DFT results

compound & symmetry & system & theory & remark & electronic permittivity with the gap widened to HSE06's & static permittivity with the gap widened to HSE06's \\
\hline
monoclinic In2Al3Sb5 & C2 & carriers: electrons & PBEsol, with the gap widened to HSE06's & - & 11.0 & 12.7 \\
zinc-blende GeC & - & carriers: both & PBEsol, with the gap widened to HSE06's & - & 7.3 & 10.3 \\
tetragonal MgZn3Se4 & I-42m & carriers: holes & PBEsol, with the gap widened to HSE06's & - & 5.6 & 8.4 \\
tetragonal InAl2Sb3 & P-4m2 & carriers: holes & PBEsol, with the gap widened to HSE06's & - & 11.7 & 13.3 \\
trigonal Y2SeS2 & P-3m1 & carriers: holes & PBEsol, with the gap widened to HSE06's & - & 6.5 & 20.2 \\
tetragonal Cd2GeSiP4 & I-4 & carriers: holes & PBEsol, with the gap widened to HSE06's & - & 9.9 & 12.4 \\
rhombohedral GaSiAsSe & R3m & carriers: holes & PBEsol, with the gap widened to HSE06's & - & 8.4 & 9.8 \\
monoclinic CdBe5Se6 & Cm & carriers: holes & PBEsol, with the gap widened to HSE06's & - & 5.7 & 8.0 \\
orthorhombic Zn2VN3 & Cmc21 & - & PBEsol, with the gap widened to HSE06's & - & 7.4 & 16.2 \\
ZnBe3Se4 & I-42m & carriers: holes & PBEsol, with the gap widened to HSE06's & - & 5.7 & 7.9 \\
cubic BAs & F-43m & carriers: electrons & PBEsol, with the gap widened to HSE06's & - & 8.8 & 8.9 \\
rhombohedral NaInO2 & R-3m & carriers: electrons & PBEsol, with the gap widened to HSE06's & - & 3.5 & 9.8 \\
orthorhombic BeGeN2 & Pmc21 & carriers: holes & PBEsol, with the gap widened to HSE06's & - & 4.6 & 8.8 \\
orthorhombic CuAlS2 & Pna21 & - & PBEsol, with the gap widened to HSE06's & - & 5.6 & 7.5 \\
chalcopyrite CuAlTe2 & - & - & PBEsol, with the gap widened to HSE06's & - & 8.0 & 9.5 \\
tetragonal AgCu2TaTe4 & P-42m & carriers: holes & PBEsol, with the gap widened to HSE06's & - & 7.9 & 8.4 \\
cubic BN & F-43m & carriers: holes & PBEsol, with the gap widened to HSE06's & - & 4.2 & 6.5 \\
half-Heusler ZrNiGe & F-43m & carriers: holes & PBEsol, with the gap widened to HSE06's & - & 19.6 & 24.6 \\
orthorhombic Ge3SiO8 & Immm & carriers: electrons & PBEsol, with the gap widened to HSE06's & - & 3.7 & 13.5 \\
trigonal TmAgGeTe3 & P3m1 & carriers: holes & PBEsol, with the gap widened to HSE06's & 4f levels left out & 15.7 & 43.3 \\
trigonal Ba2Sn4Te5S & P-3m1 & carriers: both & PBEsol, with the gap widened to HSE06's & - & 18.0 & 277.7 \\
orthorhombic Cu2Al2Te3Se & Fmm2 & carriers: electrons & PBEsol, with the gap widened to HSE06's & - & 8.1 & 9.8 \\
uzonite (As4S5) & - & - & PBEsol, with the gap widened to HSE06's & - & 5.7 & 7.1 \\
trigonal PdO2 & P-3m1 & carriers: electrons & PBEsol, with the gap widened to HSE06's & - & 7.3 & 9.8 \\